With DFT (PBEsol), we obtain for orthorhombic Mn$_5$Co (space group Cmmm) (remark: doubtful: a reported test of magnetic order or of stability may not show what is said of it) a magnetic moment of 0.00 μ_B/atom.
With vdW-DF2, we obtain for monoclinic Ni$_3$Pd$_3$Sn$_2$ (space group P2$_1$/m) a DOS within ~0.4 eV of E$_F$ of 0.671 states/eV per atom.